DFT results

With r2SCAN molecular dynamics, we obtain for the recoil ejection of HCl from the surface of initially bare amorphous HfO2, then modified (added HCl: 10.0 per nm²) (kick along the outward normal to the group HCl as a whole, which has no covalent bonds to the surface and whose Cl lies 1.31 Å below the highest atom, 1.19 nm² cell at 0 K, one trajectory after a recoil of 0.4014 eV) (remark: may be off, as the trajectory didn't conserve energy well; a learned potential made the glass) an E_kin,⊥(HCl) at t = 35.8 fs of 0.34 eV, an E_kin,⊥(HCl) at t = 74.8 fs of 0.27 eV, an E_kin,⊥(HCl) at t = 119.8 fs of 0.21 eV, an E_kin,⊥(HCl) at t = 169.3 fs of 0.17 eV, an E_kin,⊥(HCl) at t = 224.8 fs of 0.14 eV and an E_kin,⊥(HCl) at t = 286.3 fs of 0.11 eV.